Calculated properties

Within PBEsol+SOC, a neutral gold-on-bismuth antisite defect (Au_{Bi}) in Mg6AuBi2 (P-62m, hexagonal) (27-atom simulation cell, with respect to the elemental phases) is found to have a formation energy of -0.35 eV.
A neutral platinum vacancy defect (Vac_{Pt}) (site 1 of 4) in Ti2Pt9Ge (P4/mmm, tetragonal) (24-atom simulation cell, with respect to the elemental phases) was studied in MACE-MPA-0 (machine-learned potential), where its formation energy equals 0.89 eV.
A neutral gallium vacancy defect (Vac_{Ga}) (next to 3 As and 1 Sb) in In4Ga3As6Sb (R3m, rhombohedral) (42-atom simulation cell, with respect to the elemental phases) was studied in r2SCAN, where its formation energy equals 3.31 eV.
Within MS2, a neutral sulfur vacancy defect (Vac_{S}) (site 3 of 5) in Sn2Pt2S7Te (Cm, monoclinic) (24-atom simulation cell, with respect to the elemental phases) (remark: doubtful: it includes the strain energy of another functional's geometry) is found to have a formation energy of 1.87 eV.
Within SevenNet-l3i5 (machine-learned potential), a neutral cadmium-on-magnesium antisite defect (Cd_{Mg}) in MgCd5S6 (P3m1, trigonal) (48-atom simulation cell, with respect to the elemental phases) is found to have a formation energy of 1.52 eV.
A neutral iodine vacancy defect (Vac_{I}) (site 1 of 2) in AgI (P6_3mc, hexagonal) (iodine-rich, 32 atoms/cell) was studied in rVV10, where its formation energy equals 2.83 eV.
A neutral Ru vacancy in NbRu2Fe (P4/mmm) (32-atom cell, from the pure elements) was studied in BEEF-vdW (remark: doubtful: it includes the strain energy of another functional's geometry), where its formation energy equals 1.82 eV.
Within PET-OMAD-S (machine-learned potential), a neutral hafnium vacancy defect (Vac_{Hf}) (site 3 of 3) in Hf3TaS7Se (P3m1, trigonal) (36-atom simulation cell, with respect to the elemental phases) (remark: doubtful: it includes the strain energy of another functional's geometry) is found to have a formation energy of 6.91 eV.
A neutral Sr vacancy in SrBiAsO5 (P-1) (32-atom cell, from the pure elements) was studied in r2SCAN, where its formation energy equals 11.02 eV.
Within r2SCAN, a neutral Cr vacancy in Ti4CrPd3 (P4/mmm) (32-atom cell, from the pure elements) is found to have a formation energy of 1.28 eV.
Neutral argon at an interstitial site (Ar_{i}) in La2SnI2 (P-3m1, trigonal) (35-atom simulation cell, with respect to the elemental phases) was studied in MS1 (remark: doubtful: it includes the strain energy of another functional's geometry), where its formation energy equals 1.05 eV.
A neutral niobium-on-potassium antisite defect (Nb_{K}) in KNbO3 (Amm2, orthorhombic) (30-atom simulation cell, with respect to the elemental phases) was studied in AM05 (remark: doubtful: it includes the strain energy of another functional's geometry), where its formation energy equals 3.01 eV.
Neutral interstitial gallium (Ga_{i}) in In2Ga2S3Se3 (Cm, monoclinic) (30-atom simulation cell, with respect to the elemental phases) was studied in LDA (remark: doubtful: it includes the strain energy of another functional's geometry), where its formation energy equals -0.67 eV.
Neutral interstitial yttrium (Y_{i}) in Y8C4Bi (C2/m, monoclinic) (26-atom simulation cell, with respect to the elemental phases) was studied in r2SCAN+SOC (remark: doubtful: it includes the strain energy of another functional's geometry), where its formation energy equals 3.25 eV.
Within PET-OMAD-S (machine-learned potential), a neutral Y vacancy (13-fold site) in Y6RhIn2 (P-62m) (27-atom cell, from the pure elements) is found to have a formation energy of 1.84 eV.
A neutral antimony vacancy defect (Vac_{Sb}) (site 4 of 6) in InGa7Sb8 (Pmm2, orthorhombic) (32-atom simulation cell, with respect to the elemental phases) was studied in PBEsol (remark: doubtful), where its formation energy equals 2.99 eV.